Simulation summary

C11b-WSi2(110)/B1-TiN(111) (7 atomic planes, N-terminated)/C11b-WSi2(110) stack, layers named in order from the bottom, domain matching 3:7:3 in surface cells, strain within 1%, close-packed rows offset in azimuth by 19° then 19° relative to the preceding layer by r2SCAN (remark: an idealized interface) => net Bader charge of the lower WSi2 layer normalised by area 11.0 e/nm², areal Bader charge density of the TiN -22.0 e/nm², net Bader charge per unit area of the upper WSi2 11.0 e/nm²